Simulation summary

## mercury arsenide HgAs2 (Pna2_1)
r2SCAN results
cell volume per atom: 27.6 Å³ per atom

## Al4PAs3 (P-4m2)
PET-MAD-S 1.6+D3(BJ) (machine-learned potential) results
incompressibility: 73 GPa

## NiB4 (R-3m), -2% biaxial strain in the (0001) plane
LDA results
electronic density of states near the Fermi level (within about 0.2 eV): 0.163 states/eV per atom
elastic strain energy: 7.806 meV/atom
average in-plane stress (tensile positive): -8.771 GPa

## SrPdP (I41md)
LDA results
electronic density of states near the Fermi level (within about 0.2 eV): 0.422 states/eV per atom
arithmetic mean of the Voigt and Reuss shear moduli: 39.71 GPa
Young's modulus (Voigt–Reuss–Hill average): 104.2 GPa
elastic tensor component C11: 127.9 GPa
elastic tensor component C12: 60.63 GPa
elastic tensor component C13: 74.00 GPa

## intermetallic AgIn2Sn (P4mm)
WC results
remark: doubtful: it includes the strain energy of another functional's geometry
enthalpy of formation: 0.01 eV per atom

## cadmium cobalt tin selenide CdCoSnSe4 (I-4)
MACE-MPA-0 (machine-learned potential) results
remark: not the ground state; without LO-TO splitting
highest-frequency Γ mode without LO–TO splitting: 206 cm-1

## magnesium yttrium gallium oxide MgYGaO4 (Imma)
PET-OMAD-S (machine-learned potential) results
lowest zone-centre optic mode frequency (negative when imaginary): 76.21 cm-1
direction-averaged lattice contribution to the thermal conductivity at 300 K: 7.603 W m-1 K-1
orientation-averaged phonon thermal conductivity at 300 K for isotopically pure material: 7.630 W m-1 K-1

## Ta2Nb2GeSi (P4mm)
PBEsol results
enthalpy of formation: -0.40 eV per atom